Simulation summary

## LaNp₄O₁₂ (lanthanum neptunium oxide) (space group C2/m, no. 12)
DFT (r2SCAN) results
calculated band gap with spin-orbit coupling: 0.00 eV

## Sr₃InN (strontium indium nitride) (space group Pm3̄m, no. 221)
r2SCAN+rVV10 results
states at the Fermi level: 0.55 per eV per atom